With hybrid DFT (HSE06), we obtain for La$_6$NSe$_3$S$_2$ (C2/m) a theoretical E$_g$ of 0.00 eV.
Calculations on the (010) surface of IrNi5Zn6 (Cmmm) (18.3 Å film) with HSE12s yield a theoretical E$_g$ of 0.00 eV.
With hybrid DFT (HSE06), we obtain for the BaLaTe$_2$(10$\bar{1}$0) surface (R$\bar{3}$m) (4.0 Å film) a theoretical E$_g$ of 0.00 eV.
Calculations on Ge$_3$SiC$_2$ (P1) with hybrid DFT (HSE06) yield a theoretical E$_g$ of 0.00 eV.
Calculations on the SrPtIn(10$\bar{1}$0) surface (P$\bar{6}$2m) (6.6 Å film) with hybrid DFT (HSE06) yield a theoretical E$_g$ of 0.00 eV.
Calculations on Rh$_5$Ni (P4/mmm) with HSE12 yield a theoretical E$_g$ of 0.00 eV.
With hybrid DFT (HSE06), we obtain for Tl$_2$NiBr$_4$ (P4/mmm) (remark: doubtful: two programs disagree under PBEsol) a theoretical E$_g$ of 2.50 eV.
With DFT (r2SCAN), we obtain for Cd$_3$Zn$_2$S$_2$Te$_3$ (R3m) a theoretical E$_g$ of 0.37 eV.